DFT results

Ag2B2SeS3 (C2), T = 300 K by DFT-r2SCAN → median free path (heat carriers) 5.3 nm, median speed (heat carriers) 1.7 km/s, median lifetime (heat carriers) 4.4 ps
UPr3O6Cl3 (P6_3/m) by DFT-r2SCAN → rms displacement at 298 K (Cl, c) 0.101 Å, rms displacement at 298 K (Cl, perpendicular to c) 0.107 Å
TiHfO4 (P2_12_12) by DFT-r2SCAN → elastic constant (C44) 86.4 GPa, elastic constant (C55) 93.3 GPa, elastic constant (C66) 122 GPa
La2BiO5 (C2) by DFT-r2SCAN → strongest infrared line 344 cm-1, strongest infrared line's intensity 1150 km/mol, total infrared intensity 7224 km/mol, highest polar longitudinal frequency 591 cm-1